First-principles data

Electrons in PbO2 (space group Pnma) was studied in r2SCAN + spin-orbit coupling (remark: The undoped crystal's own electrons and holes change the coefficient by 10 μV/K or more up to 10¹⁹ per cm³ at 300 K, up to 10¹⁹ at 600 K and up to 10²⁰ at 900 K, and the second set's often at heavier doping and lower temperature too. Those values hang on the overlap, and on giving electrons and holes the same relaxation time. r2SCAN can close a real gap. HSE06 gives these bands a gap of 0.50 eV), where its Seebeck coefficient at 900 K and a carrier concentration of 1e+18 cm⁻³ equals -59 uV/K, its Seebeck coefficient at 900 K and a carrier concentration of 1e+19 cm⁻³ equals -60 uV/K and its Seebeck coefficient at 900 K and a carrier concentration of 1e+20 cm⁻³ equals -61 uV/K. Within r2SCAN, ScNbO$_{4}$ (scandium orthoniobate) (space group Pnc2) is found to have a n (E ∥ a) of 2.271, a n (E ∥ b) of 2.277 and a refractive index for light polarized along the c axis of 2.157.